Calculated properties

* trigonal AlNb₂MoC₂ (space group P3m1): r2SCAN density ρ 7.038 g/cm³, ⟨dNN⟩ 2.278 Å, cell length a 3.084 Å, c-axis length 19.06 Å, mean first-shell distance at the Mo site 2.169 Å
* orthorhombic SnMgO₃ (space group Cmcm): r2SCAN density ρ 5.866 g/cm³, ⟨dNN⟩ 2.060 Å, cell length a 2.997 Å, b 9.777 Å, c-axis length 7.382 Å, average distance between Sn and its 6 nearest neighbours 2.071 Å
* Be3Zn5S8 (space group P3m1): r2SCAN density ρ 3.586 g/cm³, ⟨dNN⟩ 2.212 Å, cell length a 3.673 Å, c-axis length 24.19 Å, average distance from the Be site to its 4 nearest neighbors 2.188 Å
* orthorhombic ordered ZnTe₀.₇₅Se₀.₂₅ (space group Amm2): r2SCAN density ρ 5.274 g/cm³, ⟨dNN⟩ 2.557 Å, cell length a 4.268 Å, b 10.46 Å, c-axis length 10.20 Å, average distance from the Zn site to its 4 nearest neighbors 2.607 Å
* orthorhombic BAl₃P₂As₂ (space group Pmm2): r2SCAN density ρ 3.260 g/cm³, ⟨dNN⟩ 2.294 Å, cell length a 3.746 Å, b 3.764 Å, c-axis length 10.97 Å, average distance from the B site to its 4 nearest neighbors 2.178 Å
* MgSiF6 (space group R-3): r2SCAN density ρ 3.083 g/cm³, ⟨dNN⟩ 1.726 Å, cell length a 4.941 Å, c-axis length 12.72 Å, average distance from the Mg site to its 6 nearest neighbors 1.979 Å
* rhombohedral B₂NSb (space group R3m): r2SCAN density ρ 5.363 g/cm³, ⟨dNN⟩ 1.788 Å, cell length a 3.282 Å, c-axis length 31.35 Å, average distance from the N site to its 4 nearest neighbors 1.844 Å
* tetragonal Al₂Ru (space group I4/mmm): r2SCAN density ρ 6.256 g/cm³, ⟨dNN⟩ 2.584 Å, cell length a 3.122 Å, c-axis length 8.445 Å, average distance from the Al site to its 12 nearest neighbors 2.742 Å [observed: Al2Ru (Fddd): density 6.206 g/cm³ (X-ray)]
* triclinic AsP₇ (space group P1): r²SCAN+D3(BJ) density ρ 3.034 g/cm³, ⟨dNN⟩ 2.226 Å, cell length a 5.585 Å, b 5.585 Å, c-axis length 5.597 Å, average distance between P and its 3 nearest neighbours 2.241 Å
* cubic ZnCuCoZr (space group F4̄3m): r2SCAN density ρ 7.962 g/cm³, ⟨dNN⟩ 2.664 Å, cell length a 6.152 Å, average distance from the Cu site to its 8 nearest neighbors 2.664 Å
* Sn3C (space group P-3m1): PBEsol density ρ 6.645 g/cm³, ⟨dNN⟩ 2.368 Å, cell length a 3.449 Å, c-axis length 17.86 Å, mean first-shell distance at the Sn site 2.715 Å
* TiWNi2Zn2 (space group P-3m1): r2SCAN density ρ 10.23 g/cm³, ⟨dNN⟩ 2.469 Å, cell length a 4.212 Å, c-axis length 5.069 Å, average distance from the W site to its 14 nearest neighbors 2.704 Å
* monoclinic CdAsP (space group C2): r2SCAN density ρ 5.065 g/cm³, ⟨dNN⟩ 2.386 Å, cell length a 4.593 Å, b 11.17 Å, c-axis length 6.008 Å, ∠(a, c) of the conventional cell 111.8 °
* Ti2Si (space group I4/mcm): r2SCAN density ρ 4.443 g/cm³, ⟨dNN⟩ 2.573 Å, cell length a 6.134 Å, c-axis length 4.920 Å, shortest interatomic distance involving Ti 2.629 Å
* orthorhombic ordered Al₀.₆Ga₀.₄As (space group Imm2): HSE06 density ρ 4.306 g/cm³, ⟨dNN⟩ 2.460 Å, cell length a 4.020 Å, b 20.10 Å, c-axis length 5.681 Å, average distance from the Ga site to its 4 nearest neighbors 2.464 Å
* matlockite-type PbFBr: HSE06 density ρ 7.304 g/cm³, ⟨dNN⟩ 2.768 Å, cell length a 4.152 Å, c-axis length 8.074 Å, average distance from the Br site to its 13 nearest neighbors 3.540 Å [observed: a = 4.188, c = 7.605 Å (tetragonal)]
* orthorhombic KHO (space group Cmc2₁): r2SCAN density ρ 2.286 g/cm³, ⟨dNN⟩ 1.538 Å, cell length a 3.923 Å, b 10.48 Å, c-axis length 3.966 Å, average distance from the K site to its 11 nearest neighbors 2.837 Å [observed: KHO (α, P21/m): density 2.12 g/cm³ (298 K)]
* CdZnGa4O8 (space group R3m): r2SCAN density ρ 6.355 g/cm³, ⟨dNN⟩ 1.950 Å, cell length a 5.989 Å, c-axis length 14.75 Å, mean first-shell distance at the Ga site 1.994 Å
* BaPtO3 (space group P63mc): r2SCAN density ρ 8.071 g/cm³, ⟨dNN⟩ 2.174 Å, cell length a 5.703 Å, c-axis length 5.556 Å, average distance between Pt and its 6 nearest neighbours 2.033 Å
* monoclinic Pb₄SO₃ (space group Pm): rVV10 density ρ 8.212 g/cm³, ⟨dNN⟩ 2.329 Å, cell length a 5.853 Å, b 5.318 Å, c-axis length 5.913 Å, ∠(a, c) of the conventional cell 93.11 °
* trigonal Sn₂AuNi₃ (space group P3̄m1): r2SCAN density ρ 11.42 g/cm³, ⟨dNN⟩ 2.596 Å, cell length a 4.335 Å, c-axis length 5.452 Å, mean first-shell distance at the Ni site 2.772 Å
* monoclinic Na₃K₃H₄F₂ (space group Cm): r2SCAN density ρ 1.817 g/cm³, ⟨dNN⟩ 2.452 Å, cell length a 18.85 Å, b 3.603 Å, c-axis length 6.506 Å, ∠(a, c) of the conventional cell 109.2 °
* Pt10SiGe (space group P-1): r2SCAN (remark: doubtful: the cells may differ in a second way, such as a distortion that only some of them made, so their differences needn't come from the stated change) density ρ 18.41 g/cm³, ⟨dNN⟩ 2.447 Å, average distance between Ge and its 12 nearest neighbours 2.857 Å, average distance between Si and its 12 nearest neighbours 2.797 Å
* In7NAs6 (space group R3): r2SCAN density ρ 5.747 g/cm³, ⟨dNN⟩ 2.476 Å, cell length a 11.10 Å, c-axis length 10.30 Å, mean first-shell distance at the In site 2.522 Å